Calculated properties

V3W in Cmcm / LDA / density of states N(E) averaged over approximately E$_F$ ± 0.2 eV 1.330 states/eV per atom
tetragonal YSbO$_4$ in I4$_1$/a / HISS / m$_e$* 0.45 m_0
monoclinic CaSnP$_2$O$_8$ in C2/m / PBEsol / softest optical mode frequency at q = 0 (negative if unstable) 28.86 cm⁻¹ / average high-frequency dielectric constant 3.051 / directionally averaged long-wavelength refractive index 1.747
orthorhombic Ca$_2$GaGe in Amm2 / HSE06 / calculated E$_{gap}$ 0.0 eV